DFT results

RbIn<sub>4</sub>I<sub>5</sub> in P4/mmm by r²SCAN+rVV10 -> formation energy per atom -0.71 eV per atom
Tl<sub>4</sub>SnSe<sub>3</sub>S in Cc by r²SCAN+rVV10 -> mean atomic volume 29.9 Å^3/atom